Calculated properties

r²SCAN+rVV10 run on glassy As2Se3, reaction Se-Se + HF → Se-F + H-Se of one molecule with one Se-Se bond, at one 2.35 Å bond picked for a low transition state, for a low product and as typical, with the attacked Se bonded to 1 Se and 1 As, and the leaving Se to 1 Se and 1 As at an angle of 101° to the bond, in the product (remark: a learned potential made the glass; other bonds change too; the attacked bond doesn't fully break) finished: d(Se_attacked–Se_leaving) = 2.44 Å, r(Se_attacked–F_molecule) = 2.29 Å, interatomic distance between the reacting molecule's F and the migrating H = 5.04 Å, interatomic distance between the departing Se and the migrating H = 1.49 Å
LAK on r²SCAN geometries run on amorphous In-Zn oxide (In:Zn = 1:3), O atom (bonded to 1 In and 3 Zn; 3.73 Å from the defect) at an O vacancy with one H 2.5 Å away (charge -1; as H on metal; the missing O was bonded to 1 In and 3 Zn; the metals nearest to the vacant site are Zn at 1.5 Å, Zn at 1.7 Å, In at 2.1 Å, Zn at 2.1 Å and Zn at 3.1 Å) (remark: such values missed their lab check; a learned potential made the glass; it may ionize in a larger cell; metals trap two of the electrons, and in HSE06 such forms are almost never as stable as charge +1) finished: ¹⁷O NMR quadrupolar coupling parameter C_Q = 3.04 MHz
r²SCAN+rVV10 run on hydroxylated (-111) surface of monoclinic HfO2 with 2.3 terminal OH/nm² and 2.3 bridging OH/nm², band of the Hf-O stretch of OH bonded to Ga and Hf (mixed with the Ga-O stretch of OH bonded to Ga and Hf; one mode per cell) at the reacting site after the step O-H* + GaEt3 → O-GaEt2* + C2H6, 1.3 nm² cell (remark: such values missed their lab check in r2SCAN+rVV10; the product may have lower forms; less sure, as it couples to atoms that were held) finished: wave number (harmonic) = 385 cm-1, harmonic frequency of the deuterated isotopologue (D replacing H) = 375 cm-1
HSE06 run on β-Ga2O3 in #12, beryllium–lithium defect pair (Be_Ga–Li_i), charge +1, spin 1/2, on the Ga site with 4 O at a mean 1.84 Å, about Cs symmetry, nucleus: Ga with 4 O at 1.82 to 1.89 Å, 4.25 Å from the atom with the most spin, mean of 2 alike (remark: the isotropic part lacks core polarization) finished: isotropic hyperfine parameter a(⁶⁹Ga) = -6.14 MHz, dipolar hyperfine coupling T(⁶⁹Ga) (A∥ = A_iso + 2T) = 1.04 MHz
HSE06 run on F_O in amorphous In-Ga-Zn-O (In:Ga:Zn = 10:1:1), at an O site originally bonded to In at 2.11 Å, In at 2.18 Å, In at 2.20 Å, In at 2.44 Å (remark: a learned potential made the glass; not checked against measurements; one site in one model) finished: Fermi level, counted upwards from the conduction band minimum, at which the ion takes two electrons and parts into a neutral O vacancy and a distant ion (charge +1) = 1.07 eV
r²SCAN molecular dynamics run on GaP in F-43m, recoiling Ga atom, bonded to 4 P, 144-atom cell at 0 K, kicked along [1 1 0.17], 28° from pointing at a bonded neighbour, on a line that passes 0.5 Å from the Ga atom 3.8 Å ahead (remark: not checked against measurements; the atoms were still rearranging at a trajectory's end) finished: threshold displacement energy for any permanent damage = 34.2 eV, TDE for Frenkel pair production (PKA or any other atom) = 34.2 eV
ωB97X-D3(BJ) run on pre-reaction complex of the gas-phase ligand exchange RhCl3 + SiH(CH3)3 → RhHCl2 + SiCl(CH3)3, singlet finished: Rh–Si distance for the extra bond between the two reactants = 2.36 Å, Mayer bond order (MBO) of the additional Rh–Si bond linking the reactants = 0.69, Rh–C distance for the extra bond between the two reactants = 2.47 Å, Mayer bond order (MBO) of the additional Rh–C bond linking the reactants = 0.23, Rh–H distance for the extra bond between the two reactants = 2.08 Å, Mayer bond order (MBO) of the additional Rh–H bond linking the reactants = 0.14
PBEsol run on hydroxylated α-Al2O3(0001), with 15.3 bridging OH per nm², band of the Si-O stretch of O bonded to two Al and Si (mixed with the bend of OH bonded to two Al; skeletal bend at Si bonded to three C and O; one mode per cell) at the reacting site before the step O-SiMe3* + AlMe3 → O-AlMe2* + SiMe4 (earlier: SiMe3(NMe2) binds at O-H and loses NMe2 as HNMe2), 1.4 nm² cell finished: ⟨d⟩ of the stretching bonds = 1.662 Å
r²SCAN with semicore states run on amorphous In-Ga oxide (In:Ga = 1:2), O atom (bonded to 2 In and 1 Ga at 1.85 to 2.21 Å), defect-free, quenched sample 6 (remark: such values missed their lab check; a learned potential made the glass; the sign means little, as η is near 1) finished: ¹⁷O NMR quadrupolar coupling parameter C_Q = 5.67 MHz
ωB97X-D3(BJ) run on gas-phase proton-transfer reaction AlH(C2H5)2 + H2 → AlH2(C2H5) + C2H6 finished: S(products) − S(reactants) at 298 K and 1 bar = 26.5 J/(mol K), zero-point energy correction to the reaction enthalpy = 17.1 kJ/mol
r²SCAN+rVV10 run on free-standing h-BN monolayer with one B vacancy and one H atom on its surface, where it lands finished: largest counter-aligned local moment, magnitude within its PAW sphere = 0.60 Bohr magnetons, largest absolute atomic moment inside the PAW augmentation sphere = 0.60 Bohr magnetons
LDA run on bilayer WSSe along the AbA BcB → AbA CaC sliding path (bottom layer S-W-Se, top layer Se-W-S, read upward), at -2% biaxial strain, sites lettered from the bottom, anions in capitals (remark: the same calculation in r2SCAN+rVV10 missed its lab check) finished: domain wall width w_shear (FK model) = 4.56 nm
HSE06 run on Si2CN4 in Aea2, Ca on C's site (remark: this charge state isn't settled) finished: nearest-neighbour Ca–N distance, charge state +2 = 2.46 Å, Ca displacement from the ideal lattice site, charge state +2 = 2.21 Å, nearest-neighbour Ca–N distance, charge state +1 = 2.22 Å, Ca displacement from the ideal lattice site, charge state +1 = 2.45 Å, nearest-neighbour Ca–N distance, charge state 0 = 2.21 Å, Ca displacement from the ideal lattice site, charge state 0 = 2.15 Å
rev-vdW-DF2 run on bare tetragonal SrTiO3(001), SrO-ended, ordered monolayer of the phosphonic acid C12H27O3P (R-PO(OH)2 → RPO3H* + H*, R = dodecyl, H* on a surface anion), 3.3 molecules per nm², 1 per cell (remark: this kind of calculation missed its lab check; protons moved, so the layer isn't quite the equation's product; includes a rearrangement of the surface) finished: d_SAM (top uncoated-surface atom to top adsorbate atom, excl. H) = 11.9 Å
rev-vdW-DF2 run on atomic sulfur incorporated interstitially just below the (110)-oriented Ta surface, 1.6 S atoms/nm², most stable site 2.15 to 4.3 Å deep finished: Δr_max (host atoms) = 0.73 Å, host-lattice strain energy = 2.52 eV
r²SCAN on HSE06 geometries run on hexagonal GaN, lithium–fluorine defect pair (Li_Ga–F_i), charge -2, spin 1/2, about Cs symmetry finished: total spin-up minus spin-down population of the F atoms = 0.09 electrons, total spin-up minus spin-down population of the Ga atoms = -0.02 electrons, total spin-up minus spin-down population of the Li atoms = 0.00 electrons, total spin-up minus spin-down population of the N atoms = 0.93 electrons
r²SCAN+rVV10 run on a shorted capacitor of wurtzite Al0.67Sc0.33N (0001) between Pt(111) electrodes, 8 cation planes thick, ordered alloy with zigzag chains of the rarer cation, fcc Pt strained to fit the film, abrupt single-domain model, polarized from bottom to top, with one added N atom in the layer of cation plane 5 from the bottom, one per 55 Å², neutral cell, planes counted from the interface that the polarization points away from (remark: not checked against measurements) finished: change in band position relative to the Fermi level in cation plane 1 on introducing the defect = 0.10 eV, change in band position relative to the Fermi level in cation plane 2 on introducing the defect = 0.23 eV, change in band position relative to the Fermi level in cation plane 3 on introducing the defect = 0.35 eV, change in band position relative to the Fermi level in cation plane 4 on introducing the defect = 0.37 eV, change in band position relative to the Fermi level in cation plane 5 on introducing the defect = 0.40 eV, change in band position relative to the Fermi level in cation plane 6 on introducing the defect = 0.20 eV
r²SCAN+rVV10//rev-vdW-DF2 run on reaction cyclo[CCHCHCHCHCH]* → cyclo[CCCHCHCHCH]* + H* on Ru/Si-terminated CsCl-type RuSi(110) precovered with 12.3 Si per nm², 0.97 nm² cell (remark: not checked against measurements; the surface itself rearranges) finished: surface reaction energy ΔE, each adsorbate in its own cell = -0.46 eV
DD-PBE0 run on F on O's site in amorphous In-Zn oxide (In:Zn = 5:1), at an O site originally bonded to In at 2.08 Å, In at 2.17 Å, In at 2.28 Å, In at 2.29 Å, Fermi level at the conduction band minimum, against ½F2 and ½O2 (remark: a learned potential made the glass; not checked against measurements; one site in one model; includes a lasting rearrangement of the glass) finished: defect formation energy, q = +1 = -1.29 eV
r²SCAN run on SiC in P63mc, interstitial Li at the single Shockley stacking fault (4,2) on (0001), 6H polytype, Zhdanov numbers counted towards the Si face, charge +1 finished: QB(Li) at the energetically lowest site near mid-fault = 0.81 e, dNN(Li), lowest site near the fault center = 1.888 Å
r²SCAN+rVV10 run on wurtzite-structure GaN containing 25 at.% zinc and 25 at.% germanium relative to total cations, stress-free, one quasi-random Ga24Zn12Ge12N48 cell, uniform polarization reversal through the layered hexagonal structure finished: volume per cation at the transition state = 22.28 Å^3, c/a (TS) = 1.424, calculated electronic band gap (at the transition state) = 0.74 eV
ωB97M-V//r²SCAN+rVV10 run on H/Ge(001)-(2×1), reaction BCl3(g) + H* → BCl2* + HCl(g) (exchange with a surface group; the two bonds swap partners) at a surface Sn atom next to Ge, 2.56 nm² cell (remark: not checked against measurements) finished: precursor-state adsorption energy before reaction (negative = bound) = -0.35 eV, reaction energy with both reactants and products at infinite separation = 0.57 eV, ΔE_rxn from the separated reactants to the adsorbed products, prior to desorption = 0.32 eV, E_des of the gaseous product = 0.25 eV
r²SCAN run on GaSb in F-43m, in tension along [221], other stresses relaxed finished: lateral strain in the [1-10] direction at 1% elongation = -0.1 %, lateral strain in the [1-10] direction at 2.5% elongation = -0.2 %, lateral strain in the [1-10] direction at 5% elongation = -0.3 %, lateral strain in the [1-10] direction at 7.5% elongation = -0.3 %, lateral strain in the [1-10] direction at 10% elongation = -0.4 %, lateral strain in the [1-10] direction at 12.5% elongation = -0.5 %
PBEsol on r²SCAN geometries run on InGaZnO4, oxygen recoil atom, layered, Ga/Zn-ordered structure, axes b < a < c, bonded to 3 In and 1 Zn, 182-atom cell at 0 K, kicked about 3° off [100], 60° from pointing at a bonded neighbour, on a line that passes 0.9 Å from the In atom 3.9 Å ahead, one trajectory after a recoil of 14.3 eV (remark: not checked against measurements; may depend on the k-points and the cell's size) finished: total formation energy of the relaxed residual defects = 4.97 eV
binary-encounter-Bethe (BEB) theory on G0W0 levels//ωB97X-D3(BJ) run on gaseous SiMe(OMe)2, name: dimethoxo(methyl)silicon (remark: not checked against measurements) finished: total electron-impact ionization cross section at 50 eV = 14.9 Å², total electron-impact ionization cross section at 70 eV = 15.9 Å², total electron-impact ionization cross section at 100 eV = 15.6 Å², total electron-impact ionization cross section at 200 eV = 12.5 Å², total electron-impact ionization cross section at 500 eV = 7.41 Å², total electron-impact ionization cross section at 1000 eV = 4.51 Å²
HSE06 run on a-SiO2/a-InGaZnO4 stack (model 2), O atom (bonded to 1 Ga at 1.97 Å, 2 Zn at 1.99 to 2.04 Å and 1 In at 2.36 Å; 2.9 Å from the defect's centre; 3.3 Å into the amorphous InGaZnO4 from the interface) at Cu on Ga's site with added H (charge -1; 3.7 Å into the amorphous InGaZnO4 from the interface) in a stack (remark: one small model of the interface; includes a wider rearrangement of the stack; a lower structure may be missing) finished: IAO atomic charge of oxygen in the electronic ground state = -1.06 e
PBEsol ΔSCF on r²SCAN+rVV10 geometries run on α-cristobalite SiO2(101) with 4.9 single silanols per nm², C atom (in C9H22O4V; bonded to H, O and 2 C; one of 3 alike) of the adsorbed product of the step O-H* + VO(OiPr)3 → O-V(OH)(OiPr)3*, coverage 0.61 per nm² (remark: not checked against measurements; the product may have lower forms) finished: core-level C 1s binding-energy shift (relative to C bonded to H, O and 2 C in gaseous VO(OiPr)3) = -0.02 eV
ωB97M-V//ωB97X-D3(BJ) run on oxidative addition reaction RhCl(CO)2 + HF → RhHClF(CO)2 in the gas phase finished: Eckart transmission coefficient for the highest-energy transition state at 100 °C = 1.6, Eckart transmission coefficient for the highest-energy transition state at 200 °C = 1.3, Eckart transmission coefficient for the highest-energy transition state at 300 °C = 1.2, Eckart transmission coefficient for the highest-energy transition state at 400 °C = 1.2
TASK run on Si on Ga's site with added H near the interface of pseudomorphic Al0.25Ga0.75N on GaN(0001), 4.2 Å into the Al0.25Ga0.75N from interface 1, the Ga face, (0001), of GaN against Al0.25Ga0.75N (remark: one site in one model; the passivant doesn't stay bonded at the defect; its depth differs with its charge; the same calculation in HSE06 missed its lab check) finished: +2/0 CTL relative to the GaN VBM = 2.03 eV
rev-vdW-DF2 run on HCOOH adsorbed on the (111) surface of iridium precovered with 1.9 hfac per nm², 1.61 nm² cell, hfac: hexafluoroacetylacetonate finished: shortest adsorbate-to-substrate O–Ir bond distance = 2.16 Å, longest O–C bond in the adsorbed species = 1.30 Å, d(C–H) in the adsorbate = 1.10 Å, d(O–H) in the adsorbate = 1.02 Å
HSE06 on r²SCAN geometries run on amorphous indium gallium zinc oxide with an atomic ratio of In:Ga:Zn = 1:1:2, Zn atom (neighbours O at 1.99, 2.03, 2.03 and 2.05 Å; H at 2.02 Å; nearest metal Zn at 2.87 Å; 2.02 Å from the defect) at an O vacancy holding one H (charge 0; as H on metal; the missing O was bonded to 1 In, 1 Ga and 2 Zn; nearest metals In at 1.6 Å, Zn at 2.3 Å, Zn at 2.4 Å, Ga at 2.4 Å and Ga at 3.5 Å) (remark: not checked against measurements; a learned potential made the glass; the isotropic part lacks core polarization; this form is never the stable one in HSE06) finished: isotropic ⁶⁷Zn hyperfine coupling constant = 16.1 MHz, smallest-magnitude ⁶⁷Zn A-tensor principal component = 14.2 MHz, intermediate-magnitude principal component of the zinc-67 hyperfine interaction = 15.3 MHz, principal ⁶⁷Zn HFCC (largest in magnitude) = 18.6 MHz
DD-RSH-CAM run on ferroelectric LiNbO3, manganese-for-niobium substitution (Mn_Nb) (remark: a further charge may be stable; this method missed its lab check) finished: most positive stable charge = 2 e, lowest stable charge state = -3 e